First-principles data

Within DFT (PBEsol), MgSc2ZrO (P4/mmm) is found to have a (ρλ)_ab of 16.88 10⁻¹⁶ Ω m², a product of resistivity and electron mean free path along the c direction of 12.12 10⁻¹⁶ Ω m², a νH of 0.240, a polycrystalline longitudinal elastic wave velocity vl of 6.700 km s⁻¹, a S-wave velocity of the polycrystalline material of 3.919 km s⁻¹ and a θD from elastic constants of 498.7 K.
Within DFT (PBEsol), LaAgNiZn (R3m) (on the lattice of LaRhNiZn) is found to have a (ρλ)_ab of 10.09 10⁻¹⁶ Ω m² and a product of resistivity and electron mean free path along the c direction of 24.31 10⁻¹⁶ Ω m².
Cu2In (I4/mmm) was studied in DFT (PBEsol), where its (ρλ)_ab equals 8.537 10⁻¹⁶ Ω m² and its product of resistivity and electron mean free path along the c direction equals 13.13 10⁻¹⁶ Ω m².
Within DFT (PBEsol), ScTi2InC (P4/mmm) is found to have a (ρλ)_ab of 16.08 10⁻¹⁶ Ω m², a product of resistivity and electron mean free path along the c direction of 13.89 10⁻¹⁶ Ω m², a νH of 0.206, a polycrystalline longitudinal elastic wave velocity vl of 6.981 km s⁻¹, a S-wave velocity of the polycrystalline material of 4.246 km s⁻¹ and a θD from elastic constants of 556.0 K.
Within DFT (PBEsol), Ca4SnAs (P4/mmm) is found to have a (ρλ)_ab of 36.57 10⁻¹⁶ Ω m², a product of resistivity and electron mean free path along the c direction of 27.30 10⁻¹⁶ Ω m², a νH of 0.257, a polycrystalline longitudinal elastic wave velocity vl of 4.594 km s⁻¹, a S-wave velocity of the polycrystalline material of 2.627 km s⁻¹ and a θD from elastic constants of 276.5 K.
TaInS2 (P-6m2) was studied in r2SCAN meta-GGA, where its (ρλ)_ab equals 18.28 10⁻¹⁶ Ω m² and its product of resistivity and electron mean free path along the c direction equals 37.46 10⁻¹⁶ Ω m².
NbPt (P4/nmm) (on the lattice of WPt) was studied in r2SCAN meta-GGA, where its (ρλ)_ab equals 7.765 10⁻¹⁶ Ω m² and its product of resistivity and electron mean free path along the c direction equals 12.51 10⁻¹⁶ Ω m².
TiWAl (I4mm) was studied in r2SCAN meta-GGA, where its (ρλ)_ab equals 8.720 10⁻¹⁶ Ω m² and its product of resistivity and electron mean free path along the c direction equals 32.51 10⁻¹⁶ Ω m².
Within DFT (PBEsol), SrMg3La2 (P4/mmm) is found to have a (ρλ)_ab of 20.68 10⁻¹⁶ Ω m², a product of resistivity and electron mean free path along the c direction of 20.71 10⁻¹⁶ Ω m² and a νH of 0.245.
BaZn2InSn (I-4m2) was studied in DFT (PBEsol), where its (ρλ)_ab equals 13.16 10⁻¹⁶ Ω m², its product of resistivity and electron mean free path along the c direction equals 27.17 10⁻¹⁶ Ω m², its νH equals 0.258, its polycrystalline longitudinal elastic wave velocity vl equals 3.579 km s⁻¹, its S-wave velocity of the polycrystalline material equals 2.043 km s⁻¹ and its θD from elastic constants equals 233.1 K.
alpha-diplatinum silicide was studied in DFT (PBEsol), where its (ρλ)_ab equals 16.89 10⁻¹⁶ Ω m² and its product of resistivity and electron mean free path along the c direction equals 6.147 10⁻¹⁶ Ω m².
ZrPd2P2 (P-3m1) was studied in DFT (PBEsol), where its (ρλ)_ab equals 9.666 10⁻¹⁶ Ω m², its product of resistivity and electron mean free path along the c direction equals 7.870 10⁻¹⁶ Ω m², its νH equals 0.333, its polycrystalline longitudinal elastic wave velocity vl equals 5.702 km s⁻¹, its S-wave velocity of the polycrystalline material equals 2.853 km s⁻¹ and its θD from elastic constants equals 377.1 K.
TiRuCoP2 (I-4m2) was studied in DFT (PBEsol), where its (ρλ)_ab equals 15.56 10⁻¹⁶ Ω m², its product of resistivity and electron mean free path along the c direction equals 8.352 10⁻¹⁶ Ω m², its νH equals 0.358, its polycrystalline longitudinal elastic wave velocity vl equals 6.714 km s⁻¹, its S-wave velocity of the polycrystalline material equals 3.156 km s⁻¹ and its θD from elastic constants equals 451.7 K.
Within DFT (PBEsol), SrCa2LaRh (P4/mmm) is found to have a (ρλ)_ab of 22.35 10⁻¹⁶ Ω m², a product of resistivity and electron mean free path along the c direction of 21.77 10⁻¹⁶ Ω m², a νH of 0.272, a polycrystalline longitudinal elastic wave velocity vl of 3.735 km s⁻¹, a S-wave velocity of the polycrystalline material of 2.090 km s⁻¹ and a θD from elastic constants of 211.0 K.
Within r2SCAN meta-GGA, Ag (metallic silver) (+3% biaxial strain in the (111) plane) is found to have a (ρλ)_ab of 8.877 10⁻¹⁶ Ω m², a product of resistivity and electron mean free path along the c direction of 8.428 10⁻¹⁶ Ω m² and a mean biaxial stress (tension positive) of 4.134 GPa.
Within r2SCAN meta-GGA, Ti3In (I4/mmm) is found to have a (ρλ)_ab of 11.55 10⁻¹⁶ Ω m², a product of resistivity and electron mean free path along the c direction of 34.95 10⁻¹⁶ Ω m² and a ΔE relative to Pm-3m of -15.94 meV/atom.